Simulation summary

Task: estimate the rev-vdW-DF2 result for CH3CH(CH2)NC(CH3)NCH(CH3)CH3 adsorbed on Al/Ni-terminated NiAl(110).
Answer: q_Bader(ads) -1.53 e, ΔΦ (after minus before adsorption) at one adsorbate per 1.64 nm² -0.92 eV and ω_max of the adsorbate (harmonic) 3133 cm-1